Q: What does r2SCAN ΔSCF on r2SCAN+rVV10 geometries give for a surface Ni atom (bonded to 6 Al and 3 Ni, and to S of the adsorbate; 0.1 Å below the adsorbate-free surface's top heavy atom; one of 2 alike) beside adsorbed atomic S on bare NiAl (110) substrate (adsorbed at an areal density of 1.08/nm²) (remark: its lab check passed, but had no case like this)?
A: The Ni 2p3/2 binding energy (referenced to the Fermi level, calibrated to one measured line) is 852.55 eV, the Ni 2p3/2 BE shift from the substrate signal is -0.32 eV, the Ni 2p3/2 initial-state shift vs. the substrate line is -0.32 eV and the final-state contribution to the Ni 2p3/2 core-level shift relative to the substrate peak is 0.00 eV.

Task: estimate the PBEsol ΔSCF on r2SCAN+rVV10 geometries result for a surface Ni atom (bonded to 4 Si, and to N and Co of the adsorbate; level with the adsorbate-free surface's top heavy atom) beside intact adsorbed Co(CO)3(NO) on bare (010) surface of NiSi (space group Pnma, b < a and b < c) (adsorbed at an areal density of 0.89/nm²) (remark: its lab check passed, but had no case like this; the thin slab distorts; the surface is metastable, as it has a lower form; partly dissociated, with a bond stretched by over 18%; its calibration, in a metal, may not carry over; a bond of the surface opens).
Answer: Ni 2p3/2 binding energy (referenced to the Fermi level, calibrated to one measured line) 853.08 eV

Q: What does RPBE ΔSCF on r2SCAN+rVV10 geometries give for a Ni atom (bonded to 2 O and 2 N) of gaseous bis(1-dimethylamino-2-methyl-2-propoxo)nickel (Ni(dmamp)2) (isolated gas-phase molecule) (remark: its lab check passed, but lacked some of these elements; its calibration, in a metal, may not carry over; functionals disagree widely; less sure for a transition metal in a compound)?
A: The Ni 2p3/2 core ionization energy (vacuum-level reference, calibrated using one measured peak) is 858.58 eV.